Task: estimate the rev-vdW-DF2//r²SCAN+rVV10 result for the reaction Ru(tmm)(CO)3 → C7H5O3Ru* + H* (by C-H scission; Ru(tmm)(CO)3 = tricarbonyl(trimethylenemethane)ruthenium) at a full inhibitor layer of iodoethane (bound by EtI → C2H4* + I* + ½ H2; 2.5 per nm²) on clean ruthenium (0001) surface (lateral cell area: 1.57 nm²) (remark: not checked against measurements; an unconfirmed saddle).
Answer: ETS − E(separated reactants) 0.79 eV, Ea from the adsorbed state 1.33 eV and ΔE‡ shift of the TS level by the inhibitor (inhibited − uninhibited, best site on each) 3.83 eV

Task: estimate the r²SCAN with semicore states result for an O atom (bonded to 2 In and 1 Ga at 1.84 to 2.14 Å) in low-density non-crystalline InGaZnO₄ (mass density 4.75 g/cm³) (pristine structure from quench run 1) (remark: such values missed their lab check; a learned potential made the glass).
Answer: ¹⁷O NMR quadrupolar coupling parameter C_Q 4.43 MHz

Task: estimate the LDA result for B-doped rutile TiO₂ with 2 B replacing Ti and 1 O vacancy per 16 formula units (lowest-energy arrangement identified, unstressed, P1, a ≤ b in the ideal rutile setting, single-domain constant-strain response at 0 K) (remark: the same calculation in r2SCAN+rVV10 missed its lab check; the cell is polar, so this may be a frozen ferroelectric's response; undoped rutile TiO2 comes out much too soft).
Answer: smallest principal component of the static permittivity tensor 60.0, intermediate principal value of the static permittivity tensor 75.6 and static dielectric constant κ along the highest-permittivity principal axis 80.5

Q: What does harmonic transition-state theory on r²SCAN+rVV10//rev-vdW-DF2 give for the reaction Al(dmap)I* → Al(dmap)* + I* on Al-terminated θ-CuAl2(001) (dmap: 1-dimethylamino-2-propoxide) (remark: the same calculation in rev-vdW-DF2 missed its lab check on barriers; a lower minimum than the products' lies just after the saddle)?
A: The log10(k_rev/s⁻¹) at 300 °C, per site at unit coverages is 10.4.

Q: What does r²SCAN+rVV10 give for HfO₂:Y (Pca2₁, 6.25% cation-site substitution, 1.56% of O sites vacant for charge balance) ((001) layer biaxially strained by +2%, one Hf₃₀Y₂O₆₃ quasirandom cell, no configurational averaging) (remark: not checked against measurements)?
A: The lattice parameter a is 5.350 Å, the b lattice parameter is 5.135 Å and the unit-cell edge c is 5.015 Å.

Q: What does optB88-vdW//rev-vdW-DF2 give for the reaction cyclo[CH2CH2CH2CH2CH]* → cyclo[CH2CH2CH2CHCH]* + H* on Al/Co-terminated CoAl(110) (remark: the same calculation in rev-vdW-DF2 missed its lab check)?
A: The barrier height from the adsorbed reactant to the transition state is 0.06 eV.

Task: estimate the transition-state theory on ωB97M-V//r²SCAN+rVV10 result for the reaction Mo(CO)6 → Mo(CO)5* + CO at a full inhibitor layer of 1-octanethiol (bound by OctSH + OH* → C8H17S* + H2O; 4.5 per nm²) on amorphous Al2O3 with 7.2 OH per nm² (1.11 nm² cell, gas at 10 Pa) (remark: not checked against measurements; from a constrained structure, not a true saddle; one patch of a glass that a learned potential made; the final products' energy is unknown; the slab has a lower form; with estimated vibrations).
Answer: log10 of the net rate per site in s⁻¹ at 150 °C, for this reaction in the absence of competing ones -50.6, log10 of the net rate per site in s⁻¹ at 250 °C, for this reaction in the absence of competing ones -41.0 and log10 of the net rate per site in s⁻¹ at 350 °C, for this reaction in the absence of competing ones -34.4

Task: estimate the r²SCAN on r²SCAN+rVV10 geometries result for a C atom (bonded to H, 2 C and Mo, and to Mo of the surface; C-C 1.44 to 1.48 Å, C-Mo 2.40 Å, C-surface Mo 2.55 Å; one of 2 alike) of intact adsorbed Mo(C6H6)2 on adsorbate-free Mo(110) (surface coverage 0.89 nm⁻²) (remark: partly dissociated, with a bond stretched by over 18%; at best metastable, as a reacted form is lower).
Answer: net Bader charge of the carbon atom in the ground state -0.29 e, net Bader charge of the core-ionized carbon atom, core-hole charge included -1.25 e, gain in QTAIM electron population of the adsorbate due to the core hole (exaggerates the charge transfer) 0.84 and initial-state ΔBE(C 1s) range across like atoms (max − min) 0.12 eV

Task: estimate the RPBE + a wind-force scattering model result for the Re solute–vacancy exchange jump into a neighboring Ir site of Ir (Fm-3m) (d = 2.72 Å, Δ(x, y, z) = (0, 0.5, 0.5) in fractional coordinates) (remark: the same calculation in r2SCAN missed its lab check; not relaxed in its magnetic state; its sign is often wrong in transition metals).
Answer: electromigration wind-force coefficient K, Z*_wind × ρ, with j parallel to the jump vector (negative = force in the direction of electron flow) 168 μΩ cm

Q: What does PBEsol ΔSCF on r²SCAN geometries give for Al on Si's site next to Si on N's site in beta-Si3N4 (P63/m) (charge +2, on the N site with 3 Si at 1.73 Å, atom: N with 2 Si at 1.72 to 1.73 Å and 1 Al at 1.81 Å, 1.8 Å from the defect) (remark: such values missed their lab check)?
A: The N 1s binding energy shift with respect to the corresponding site in the pristine bulk is 0.58 eV and the ΔEB(N 1s) relative to the perfect-crystal N site average is 0.67 eV.

Task: estimate the r²SCAN result for the 12 Zn atoms in amorphous In-Ga-Zn-O (In:Ga:Zn = 4:1:1) (pristine structure from quench run 4) (remark: not checked against measurements; a learned potential made the glass).
Answer: Zn 1s XPS binding energy shift from the all-Zn average (initial-state approximation, mean of the 6 sites coordinated to 4 O) 0.00 eV and Zn 1s XPS binding energy shift from the all-Zn average (initial-state approximation, mean of the 6 sites coordinated to 5 O) 0.00 eV

Task: estimate the GGA-PBEsol result for migration of the Ga_Ti–v_Ti pair in alpha-Ti (P6₃/mmc) (path: the lowest for long-range travel within one plane) (remark: a rival form or path lies close; this method missed its lab check).
Answer: migration volume (positive if pressure raises the barrier) 2.1 Å^3, rate of change of the diffusion barrier with equibiaxial tensile strain in the (001) plane -74 meV/%, lowest (signed) strain coefficient of the migration energy among orientations, under uniaxial tension along [100] -65 meV/% and maximum strain derivative of the migration barrier over orientations, uniaxial stress along [100] (tensile strain positive) 66 meV/%

Q: What does HSE06 on r²SCAN geometries give for an H atom (neighbours Zn at 1.63 Å (which has 2 O), Zn at 1.64 Å (3 O); nearest O at 2.76 and 2.82 Å) at an O vacancy holding one H (charge 0; as H on metal; the missing O was bonded to 1 Ga and 3 Zn; nearest metals Zn at 1.7 Å, Zn at 2.0 Å, Ga at 2.2 Å, Zn at 2.7 Å and Ga at 3.3 Å) in gallium zinc oxide (amorphous, 1 Ga per 1 Zn) (remark: not checked against measurements; a learned potential made the glass; this form is never the stable one in HSE06)?
A: The isotropic ¹H HFCC is 104 MHz, the ¹H A-tensor principal value (smallest by absolute value) is 101 MHz, the intermediate-magnitude principal value of the ¹H hyperfine tensor is 102 MHz and the largest-magnitude eigenvalue of the ¹H hyperfine matrix is 109 MHz.

Q: What does rev-vdW-DF2//r²SCAN+rVV10 give for the reaction O-H* + O-ZnMe* → (O)2Zn* + CH4 (later ligand exchange; following O-H* + ZnMe2 → O-ZnMe* + CH4; the grafted Zn is bonded to one O of the surface) on amorphous SiO₂ with an areal OH density of 4.1 groups/nm² (1.45 nm² slab cell) (remark: not checked against measurements; one patch of a glass that a learned potential made)?
A: The energy of reaction to the separated products, best of the sites examined is 0.17 eV.

Task: estimate the r²SCAN+rVV10 result for a free-standing (100) film of 5 cation layers cut from body-centred tetragonal (P42/mnm) GaN (indexed on a 5.5 × 5.5 × 3.2 Å cell, bare) (remark: not checked against measurements).
Answer: avg. cation Bader charge, cation layer no. 1 from surface, avg. of both faces 1.59 e, avg. cation Bader charge, cation layer no. 2 from surface, avg. of both faces 1.63 e and avg. cation Bader charge, cation layer no. 3 from surface, avg. of both faces 1.63 e

Task: estimate the r²SCAN result for an In atom (bonded to 5 O; 3.30 Å from the defect) at interstitial H (charge -1; as H on metal; nearest metals Ga at 1.6 Å, In at 1.8 Å, Ga at 3.3 Å, In at 3.3 Å and In at 3.5 Å) in indium gallium oxide (amorphous, 1 In per 1 Ga) (remark: such values missed their lab check, which had only other elements; a learned potential made the glass; usually not the lowest form at this charge; includes a lasting rearrangement of the glass).
Answer: C_Q (e²qQ/h) of ¹¹⁵In 349 MHz and quadrupolar asymmetry parameter ηQ 0.23

Q: What does ωB97M-V//ωB97X-D3(BJ) give for gaseous InH(NH3) (name: amminehydridoindium) (remark: not checked against measurements)?
A: The IP_vert is 7.16 eV, the adiabatic ionization energy (AIE) is 6.92 eV, the adiabatic electron affinity (anion is a weakly bound complex of fragments) is 0.06 eV and the anion vertical detachment energy (anion consists of loosely bound fragments) is 0.38 eV.

Task: estimate the DD-RSH-CAM result for a tin substitutional on selenium (Sn_Se) in 3R-InSe (at the 3a Wyckoff position with 3 In nearest neighbours, average distance 2.65 Å).
Answer: acceptor ionization energy (0/−) 0.86 eV and transition level ε(0/−) measured down from the CBM 0.58 eV

Task: estimate the HSE result for one F atom replacing one O atom in amorphous In-Ga-Zn oxide (In:Ga:Zn atomic ratio 1:4:1) (O site originally coordinated by three Ga atoms at 1.83, 1.87 and 1.97 Å) (remark: a learned potential made the glass; not checked against measurements; one site in one model; the ion has left its site, so it's more like an interstitial near a neutral vacancy).
Answer: transition level ε(+/−) measured down from the CBM -0.41 eV

Q: What does scalar-relativistic CCSD(T) give for an isolated neutral Na–Mg atom pair (lowest electronic state found, relative to the separated-atom limit) (remark: not checked against measurements)?
A: The E_int at R = 1.4 Å is 8.777 eV, the E_int at R = 1.5 Å is 6.824 eV, the E_int at R = 1.6 Å is 5.445 eV, the E_int at R = 1.8 Å is 3.501 eV, the E_int at R = 2 Å is 2.203 eV and the E_int at R = 2.2 Å is 1.310 eV.

Q: What does r²SCAN give for an O vacancy near the interface of amorphous HfO2 on amorphous InGaZn4O7 (0.2 Å into the amorphous HfO2 from interface 1, at a site bonded to 2 Hf + 1 Zn) (remark: one site in one model; shallow levels aren't counted; the defect moves or rebonds away from this site; a lower structure may be missing)?
A: The stable charge state q for any EF in the a-InGaZn₄O₇ gap is 2 e.

Task: estimate the r²SCAN+rVV10 result for a C atom (in C4H10AlO; bonded to 3 H and Al) of the adsorbed product of the step N-H* + AlMe2(OiPr) → N-AlMe(OiPr)* + CH4 on AlN(10-10), with one NH2 on each top Al and one H on each top N (coverage 1.08 per nm²) (remark: the product may have lower forms).
Answer: shortest C–H bond length 1.09 Å, longest C-H bond distance 1.10 Å, C-Al bond distance 1.98 Å and vertical offset Δz from the highest non-H atom of the pre-adsorption surface 1.4 Å

Q: What does rev-vdW-DF2 give for SiH₄ on clean Co(0001) (coverage 1.19 per nm², reacted: split into SiH3 (on Co) and H (on Co), 1 Si-H bond opened)?
A: The d_min(Si_ads-Co_surf) is 2.23 Å.

Task: estimate the r²SCAN+rVV10//rev-vdW-DF2 result for Ti(cyclo[CCHCHCHCHCH]) adsorbed on Al-terminated γ-TiAl(110) (remark: the same calculation in rev-vdW-DF2 missed its lab check; the slab's lower magnetic state isn't used).
Answer: energy of formation from Ti(s), CH₄(g) and H₂(g) 6.24 eV